Simulation summary

1. O vacancy near the interface of m-HfO2(001) on a-SiO2, within monoclinic HfO2, 0.8 Å away from interface no. 2: HISS (remark: one site in one model; the same calculation in HSE06 missed its lab check) transition level above valence band of monoclinic HfO2 (+1/0) 4.86 eV, transition level above valence band of monoclinic HfO2 (0/-1) 6.12 eV